Relaxed structures from a DFT study of Ge on Ga's site at the Ga core of the perfect 60° dislocation in GaAs (F-43m)

They can include metastable forms and reference structures, such as a clean host or a free molecule. Learned potentials proposed many of the starting structures, and made any amorphous part.

The defect in the dipole's cell (As288Ga287Ge, charge +1), relaxed in r2SCAN:
576
Lattice="18.9511 -19.7375 -0.8986 22.6495 19.7375 0.508 0 0 16.0337" pbc="T T T"
As 24.826 -0.436 -0.226
As 23.02 -3.708 0.014
Ga 18.338 -2.881 -0.001
Ga 25.325 -2.872 0.012
Ga 23.185 -6.172 0.143
As 16.102 -3.755 0.087
As 20.647 -16.86 0.212
Ga 23.029 -16.026 0.208
As 23.191 -13.559 0.237
As 25.608 -10.276 0.232
Ga 20.932 -9.452 0.224
As 20.878 -6.991 0.165
As 27.959 -6.924 0.206
Ga 16.271 -6.194 0.224
As 30.336 -3.443 0.186
Ga 16.135 -16.029 0.269
As 16.28 -13.577 0.328
Ga 25.556 -12.769 0.253
Ga 18.586 -12.738 0.267
As 18.627 -10.283 0.268
Ga 27.953 -9.447 0.272
Ga 30.299 -6.008 0.274
Ga 14.073 -9.477 0.387
As 14.014 -7.057 0.391
Ga 11.645 -3.019 0.418
As 11.138 -0.644 0.387
As 11.787 -10.285 0.512
Ga 32.863 -2.768 0.496
Ga 9.476 -6.368 0.622
As 7.162 -7.048 0.726
As 9.471 -3.987 0.747
As 40.422 -0.436 0.668
As 33.51 -0.336 0.716
Ga 35.934 0.453 0.697
As 36.468 2.873 0.837
Ga 5.169 -2.857 0.878
Ga 32.161 3.991 0.993
Ga 34.451 7.049 0.96
As 5.708 -0.442 1.075
Ga 8.135 0.329 1.069
Ga 1.198 0.443 1.05
As 8.823 2.741 1.14
As 32.13 6.373 1.059
As 29.892 3.165 1.163
Ga 27.557 7.078 1.237
Ga 29.814 10.284 1.164
Ga 11.357 3.446 1.266
As 11.315 5.998 1.251
Ga 13.65 6.918 1.327
As 13.657 9.441 1.276
As 27.523 9.496 1.257
Ga 16 10.268 1.349
Ga 25.33 13.589 1.341
Ga 25.432 3.756 1.407
As 18.403 6.152 1.407
As 25.31 6.195 1.353
Ga 20.707 6.984 1.403
As 20.667 9.445 1.376
Ga 22.97 10.284 1.351
As 23.026 12.739 1.381
As 16.062 12.758 1.355
Ga 18.422 13.555 1.398
As 25.501 16.04 1.421
As 14.447 -0.546 1.545
As 16.252 2.833 1.462
As 23.206 2.862 1.502
Ga 18.551 3.687 1.49
As 18.618 16.02 1.461
Ga 20.994 16.864 1.468
As 21.366 -0.441 1.75
Ga 16.675 0.385 1.667
Ga 23.618 0.426 1.73
As 28.311 -0.328 1.763
As 19.523 -3.717 2.026
Ga 21.797 -2.882 1.987
Ge 30.282 0.971 2.002
As 26.621 -3.635 2.064
Ga 14.934 -2.93 2.073
Ga 28.983 -2.788 2.137
Ga 19.543 -16.02 2.224
Ga 22.045 -12.731 2.242
As 22.099 -10.264 2.23
Ga 24.43 -9.449 2.226
As 17.424 -7.013 2.229
As 24.399 -6.968 2.163
Ga 19.702 -6.171 2.16
Ga 26.728 -6.13 2.187
As 17.203 -16.881 2.261
As 19.714 -13.562 2.264
Ga 15.187 -12.726 2.347
As 29.118 -10.323 2.295
Ga 17.488 -9.458 2.277
As 31.476 -6.894 2.309
As 15.202 -10.293 2.376
Ga 12.873 -6.263 2.413
As 12.751 -3.851 2.401
Ga 10.643 -9.516 2.54
Ga 33.852 -6.13 2.455
As 34.01 -3.641 2.509
As 10.616 -7.12 2.599
Ga 36.449 -2.866 2.571
As 36.963 -0.433 2.696
Ga 39.354 0.425 2.682
Ga 6.074 -6.206 2.755
Ga 8.46 -3.095 2.793
Ga 32.672 0.757 2.751
As 6.157 -3.776 2.856
Ga 35.48 3.796 2.86
As 35.541 6.216 2.944
As 2.269 -0.416 3.048
As 33.167 3.115 2.981
As 9.049 -0.729 3.096
Ga 4.649 0.435 3.077
As 5.206 2.862 3.108
Ga 7.655 3.617 3.139
Ga 31.002 7.126 3.093
As 30.967 9.524 3.147
Ga 28.733 3.926 3.231
As 7.761 6.109 3.163
As 28.721 6.327 3.228
Ga 10.139 6.884 3.235
As 12.668 2.702 3.308
As 24.111 9.46 3.348
Ga 12.487 10.31 3.259
Ga 26.392 10.308 3.278
As 26.425 12.742 3.328
Ga 13.146 0.231 3.427
As 26.582 2.921 3.423
Ga 14.987 3.633 3.423
As 14.878 6.12 3.355
As 21.88 6.162 3.412
Ga 17.204 6.965 3.398
Ga 24.155 7.013 3.363
As 17.178 9.443 3.362
Ga 19.506 10.263 3.381
As 19.57 12.729 3.399
Ga 21.899 13.565 3.395
Ga 24.431 16.889 3.441
As 19.764 2.857 3.519
Ga 22.034 3.707 3.491
As 22.095 16.022 3.461
As 17.9 -0.447 3.719
Ga 20.158 0.411 3.711
As 24.84 -0.435 3.769
Ga 27.052 0.526 3.763
As 23.021 -3.706 4.021
Ga 18.338 -2.881 4.007
Ga 25.327 -2.873 4.027
As 16.102 -3.754 4.095
As 20.647 -16.86 4.22
Ga 23.028 -16.026 4.216
As 23.191 -13.559 4.246
As 25.608 -10.277 4.24
Ga 20.932 -9.451 4.232
As 20.879 -6.99 4.172
As 27.958 -6.924 4.217
Ga 16.271 -6.194 4.233
Ga 23.186 -6.172 4.151
As 30.339 -3.449 4.213
Ga 16.129 -16.031 4.278
As 16.278 -13.578 4.337
Ga 25.556 -12.769 4.261
Ga 18.585 -12.738 4.275
As 18.627 -10.283 4.276
Ga 27.953 -9.447 4.28
Ga 30.299 -6.012 4.285
Ga 14.073 -9.477 4.396
As 14.014 -7.057 4.4
Ga 11.645 -3.018 4.427
As 11.138 -0.644 4.395
As 11.787 -10.286 4.521
Ga 32.863 -2.755 4.504
Ga 9.476 -6.368 4.631
As 7.162 -7.047 4.735
As 40.425 -0.437 4.675
Ga 35.901 0.454 4.705
As 9.471 -3.987 4.755
As 33.456 -0.321 4.754
As 36.459 2.871 4.849
Ga 5.169 -2.857 4.886
Ga 32.136 3.98 5.035
Ga 34.45 7.048 4.973
As 5.707 -0.441 5.083
Ga 8.134 0.328 5.078
Ga 1.199 0.442 5.058
As 8.823 2.741 5.148
As 32.133 6.364 5.072
As 29.912 3.093 5.166
Ga 29.815 10.285 5.174
Ga 11.357 3.446 5.274
As 11.315 5.998 5.26
Ga 13.65 6.918 5.335
Ga 27.557 7.083 5.257
As 13.657 9.441 5.285
As 27.523 9.5 5.266
Ga 25.33 13.589 5.35
Ga 25.434 3.753 5.435
As 18.403 6.152 5.415
As 25.311 6.194 5.362
Ga 20.707 6.984 5.412
As 20.667 9.445 5.385
Ga 16 10.267 5.358
Ga 22.97 10.284 5.36
As 23.025 12.739 5.39
As 16.062 12.757 5.364
Ga 18.422 13.555 5.406
As 25.501 16.04 5.43
As 16.252 2.833 5.47
As 23.207 2.859 5.51
Ga 18.552 3.686 5.498
As 18.618 16.02 5.468
Ga 20.994 16.863 5.476
As 14.447 -0.546 5.553
Ga 16.675 0.384 5.675
Ga 23.627 0.423 5.737
As 21.371 -0.442 5.753
As 28.276 -0.361 5.796
As 19.523 -3.716 6.033
Ga 21.798 -2.883 5.996
As 26.603 -3.661 6.076
Ga 14.934 -2.93 6.082
Ga 28.945 -2.785 6.141
Ga 30.26 0.899 6.139
Ga 19.54 -16.021 6.231
As 22.095 -10.269 6.239
Ga 24.425 -9.457 6.235
As 17.424 -7.012 6.237
As 24.39 -6.979 6.172
Ga 19.703 -6.171 6.168
Ga 26.716 -6.144 6.198
As 17.2 -16.883 6.268
As 19.712 -13.564 6.272
Ga 22.043 -12.735 6.25
As 29.118 -10.322 6.303
Ga 17.488 -9.458 6.286
As 31.476 -6.893 6.32
Ga 15.188 -12.724 6.356
As 15.203 -10.292 6.385
Ga 12.873 -6.263 6.422
As 12.751 -3.851 6.41
Ga 10.642 -9.518 6.549
Ga 33.852 -6.126 6.462
As 34.01 -3.637 6.514
As 10.615 -7.121 6.607
Ga 36.448 -2.865 6.578
As 36.957 -0.432 6.694
Ga 39.348 0.424 6.683
Ga 6.074 -6.206 6.764
Ga 8.461 -3.095 6.802
Ga 32.57 0.745 6.825
As 6.158 -3.776 6.865
Ga 35.471 3.798 6.876
As 33.178 3.094 6.998
As 35.544 6.217 6.955
As 9.049 -0.729 7.104
As 2.268 -0.416 7.057
Ga 4.648 0.435 7.086
As 5.205 2.862 7.117
Ga 7.654 3.617 7.147
Ga 30.997 7.122 7.101
Ga 28.757 3.905 7.182
As 7.76 6.11 7.171
As 28.72 6.312 7.236
Ga 10.139 6.884 7.243
As 30.966 9.521 7.155
As 12.668 2.702 7.317
Ga 12.487 10.311 7.269
Ga 26.392 10.309 7.289
As 26.425 12.743 7.337
Ga 13.147 0.232 7.436
As 26.595 2.914 7.434
Ga 14.987 3.633 7.431
As 14.878 6.12 7.363
As 21.881 6.161 7.42
Ga 17.204 6.965 7.406
Ga 24.156 7.013 7.372
As 17.178 9.443 7.371
As 24.111 9.46 7.356
Ga 19.506 10.264 7.389
As 19.569 12.73 7.408
Ga 21.898 13.565 7.404
Ga 24.431 16.889 7.45
As 19.764 2.857 7.527
Ga 22.035 3.706 7.501
As 22.094 16.023 7.47
As 17.903 -0.447 7.726
Ga 20.162 0.411 7.718
Ga 27.031 0.497 7.741
As 24.817 -0.437 7.789
As 23.015 -3.712 8.031
Ga 18.338 -2.881 8.016
Ga 25.318 -2.874 8.035
As 16.103 -3.754 8.104
As 20.644 -16.861 8.228
Ga 23.027 -16.027 8.225
As 25.607 -10.278 8.249
Ga 20.93 -9.454 8.241
As 20.876 -6.993 8.181
As 27.957 -6.925 8.226
Ga 16.271 -6.194 8.241
Ga 23.181 -6.176 8.16
As 30.335 -3.439 8.212
Ga 16.129 -16.032 8.287
As 16.279 -13.579 8.345
As 23.19 -13.56 8.254
Ga 25.555 -12.77 8.27
Ga 18.584 -12.739 8.284
As 18.626 -10.285 8.285
Ga 27.953 -9.447 8.289
Ga 30.297 -6.001 8.292
Ga 14.073 -9.476 8.404
As 14.015 -7.056 8.408
Ga 11.646 -3.018 8.435
As 11.138 -0.644 8.404
As 11.788 -10.284 8.529
Ga 32.872 -2.745 8.514
Ga 9.476 -6.368 8.639
As 7.162 -7.047 8.743
As 40.417 -0.435 8.681
Ga 35.918 0.448 8.716
As 9.471 -3.987 8.764
As 33.511 -0.325 8.763
Ga 5.169 -2.857 8.894
As 36.465 2.869 8.858
Ga 32.137 3.98 9.031
Ga 34.449 7.05 8.98
As 5.708 -0.441 9.092
Ga 8.135 0.329 9.086
Ga 1.194 0.442 9.065
As 32.134 6.365 9.079
As 8.823 2.741 9.156
As 29.903 3.113 9.164
Ga 29.814 10.285 9.182
Ga 11.357 3.446 9.283
As 11.315 5.998 9.268
Ga 13.65 6.918 9.344
Ga 27.56 7.078 9.258
As 13.657 9.441 9.293
As 27.523 9.496 9.275
Ga 25.437 3.75 9.427
As 18.404 6.152 9.424
As 25.312 6.192 9.37
Ga 20.708 6.984 9.419
As 20.667 9.445 9.393
Ga 15.999 10.27 9.366
Ga 22.97 10.285 9.369
As 23.025 12.74 9.398
As 16.061 12.76 9.372
Ga 18.421 13.557 9.415
Ga 25.33 13.589 9.359
As 25.501 16.04 9.438
As 16.252 2.832 9.478
As 23.207 2.861 9.519
Ga 18.552 3.686 9.507
As 18.616 16.022 9.477
Ga 20.992 16.865 9.484
As 14.448 -0.545 9.561
Ga 16.678 0.384 9.683
Ga 23.612 0.422 9.748
As 21.361 -0.443 9.766
As 28.273 -0.359 9.789
As 19.52 -3.718 10.042
Ga 21.794 -2.884 10.004
As 26.602 -3.661 10.081
Ga 14.935 -2.93 10.09
Ga 28.943 -2.776 10.141
Ga 30.267 0.903 10.076
Ga 19.541 -16.022 10.241
As 22.094 -10.27 10.247
Ga 24.424 -9.457 10.243
As 17.423 -7.014 10.246
As 24.389 -6.98 10.18
Ga 19.701 -6.173 10.177
Ga 26.715 -6.143 10.205
As 17.202 -16.883 10.278
As 19.712 -13.564 10.281
Ga 22.043 -12.735 10.259
As 29.118 -10.323 10.312
Ga 17.487 -9.459 10.294
As 31.475 -6.891 10.326
Ga 15.186 -12.726 10.363
As 15.202 -10.293 10.393
Ga 12.873 -6.262 10.43
As 12.752 -3.851 10.418
Ga 33.851 -6.126 10.472
As 34.01 -3.638 10.526
Ga 10.642 -9.516 10.556
As 10.616 -7.12 10.616
Ga 36.447 -2.863 10.589
As 36.965 -0.432 10.71
Ga 39.351 0.423 10.699
Ga 6.073 -6.206 10.772
Ga 8.461 -3.095 10.81
Ga 32.567 0.732 10.8
As 6.157 -3.776 10.873
Ga 35.467 3.794 10.88
As 33.175 3.085 10.996
As 35.543 6.214 10.961
As 9.049 -0.729 11.113
As 2.266 -0.416 11.063
Ga 4.648 0.435 11.093
As 5.205 2.862 11.125
Ga 30.997 7.124 11.104
Ga 7.654 3.617 11.155
Ga 28.752 3.911 11.176
As 7.76 6.109 11.18
As 28.72 6.315 11.245
As 30.966 9.522 11.163
As 12.668 2.702 11.325
Ga 10.139 6.884 11.251
Ga 12.486 10.313 11.276
Ga 26.393 10.306 11.296
As 26.426 12.741 11.346
Ga 13.148 0.232 11.444
As 26.593 2.917 11.435
Ga 14.987 3.633 11.439
As 14.878 6.12 11.371
As 21.88 6.162 11.428
Ga 17.204 6.965 11.414
Ga 24.156 7.014 11.376
As 17.178 9.444 11.378
As 24.111 9.461 11.365
Ga 19.506 10.264 11.397
As 19.569 12.73 11.416
Ga 21.898 13.566 11.412
As 19.763 2.857 11.536
Ga 22.033 3.707 11.506
As 22.093 16.024 11.478
Ga 24.43 16.889 11.458
As 17.9 -0.448 11.737
Ga 20.158 0.411 11.729
Ga 27.034 0.501 11.731
As 24.82 -0.435 11.794
As 23.015 -3.711 12.038
Ga 18.338 -2.881 12.025
Ga 25.317 -2.873 12.038
As 16.102 -3.755 12.113
As 20.647 -16.861 12.237
Ga 23.028 -16.027 12.233
Ga 20.93 -9.454 12.249
As 20.876 -6.993 12.19
As 27.957 -6.926 12.232
Ga 16.271 -6.194 12.25
Ga 23.181 -6.175 12.167
As 30.333 -3.441 12.215
Ga 16.128 -16.032 12.295
As 23.191 -13.56 12.263
Ga 25.555 -12.77 12.278
Ga 18.584 -12.74 12.293
As 18.626 -10.285 12.293
As 25.607 -10.278 12.257
Ga 27.953 -9.447 12.297
Ga 30.297 -6.001 12.299
As 16.278 -13.579 12.353
Ga 14.073 -9.477 12.412
As 14.014 -7.056 12.417
Ga 11.646 -3.018 12.444
As 11.138 -0.643 12.411
As 11.788 -10.285 12.537
Ga 32.865 -2.744 12.522
Ga 9.476 -6.368 12.647
As 40.425 -0.437 12.692
Ga 35.908 0.451 12.723
As 7.162 -7.047 12.752
As 9.471 -3.987 12.772
As 33.489 -0.319 12.764
Ga 5.168 -2.857 12.903
As 36.462 2.87 12.864
Ga 32.141 3.978 13.025
Ga 34.45 7.049 12.985
As 5.707 -0.441 13.1
Ga 8.134 0.328 13.094
Ga 1.199 0.442 13.075
As 32.135 6.364 13.083
As 8.823 2.741 13.165
As 29.91 3.102 13.156
Ga 29.814 10.286 13.189
Ga 11.357 3.446 13.291
As 11.315 5.998 13.276
Ga 27.561 7.076 13.265
As 13.657 9.441 13.301
As 27.524 9.495 13.286
Ga 25.431 3.755 13.422
As 18.403 6.152 13.432
As 25.311 6.196 13.377
Ga 13.65 6.918 13.352
Ga 20.707 6.985 13.427
As 20.667 9.446 13.401
Ga 16 10.268 13.374
Ga 22.97 10.285 13.376
As 23.025 12.74 13.406
As 16.062 12.758 13.38
Ga 18.422 13.555 13.423
Ga 25.33 13.589 13.366
As 25.501 16.04 13.446
As 16.252 2.832 13.487
As 23.205 2.862 13.526
Ga 18.551 3.687 13.515
As 18.618 16.02 13.485
Ga 20.994 16.864 13.493
As 14.447 -0.546 13.571
Ga 16.675 0.384 13.693
As 21.366 -0.442 13.776
As 28.27 -0.365 13.788
Ga 23.618 0.424 13.752
Ga 21.797 -2.883 14.013
As 19.522 -3.717 14.052
As 26.602 -3.663 14.087
Ga 14.934 -2.93 14.099
Ga 28.942 -2.783 14.144
Ga 30.259 0.897 14.09
Ga 19.542 -16.021 14.249
As 24.389 -6.98 14.188
Ga 19.702 -6.172 14.186
Ga 26.715 -6.145 14.211
As 17.203 -16.882 14.286
As 19.712 -13.563 14.289
Ga 22.043 -12.735 14.268
As 22.095 -10.269 14.256
As 29.118 -10.322 14.32
Ga 17.488 -9.459 14.303
Ga 24.425 -9.457 14.251
As 17.424 -7.013 14.254
As 31.476 -6.892 14.333
Ga 15.187 -12.726 14.371
As 15.202 -10.293 14.401
Ga 12.873 -6.263 14.439
As 12.751 -3.851 14.427
Ga 33.852 -6.128 14.48
As 34.011 -3.639 14.53
Ga 10.642 -9.517 14.564
As 10.615 -7.121 14.624
Ga 36.45 -2.866 14.597
As 36.967 -0.434 14.712
Ga 39.355 0.424 14.705
Ga 6.074 -6.206 14.78
Ga 8.461 -3.095 14.818
Ga 32.564 0.739 14.81
As 6.157 -3.776 14.881
Ga 35.471 3.795 14.887
As 33.173 3.088 14.998
As 35.542 6.215 14.968
As 9.049 -0.729 15.121
As 2.268 -0.416 15.074
Ga 4.649 0.435 15.103
As 5.206 2.862 15.134
Ga 28.74 3.902 15.148
Ga 31 7.125 15.106
Ga 7.655 3.618 15.164
As 7.761 6.11 15.188
As 30.965 9.522 15.171
As 12.668 2.702 15.333
As 28.725 6.307 15.256
Ga 10.139 6.885 15.26
Ga 12.487 10.312 15.284
Ga 26.392 10.309 15.304
As 26.582 2.926 15.439
Ga 14.987 3.633 15.448
As 14.878 6.12 15.38
As 21.879 6.162 15.437
Ga 17.203 6.965 15.423
Ga 24.154 7.014 15.384
As 17.178 9.443 15.387
As 24.111 9.46 15.373
Ga 19.506 10.264 15.406
As 19.569 12.73 15.425
As 26.425 12.743 15.354
Ga 21.898 13.565 15.421
Ga 13.146 0.232 15.452
As 19.764 2.857 15.545
Ga 22.033 3.708 15.514
As 22.094 16.023 15.487
Ga 24.431 16.889 15.467
As 17.901 -0.447 15.745
Ga 20.158 0.411 15.738
Ga 27.029 0.521 15.711
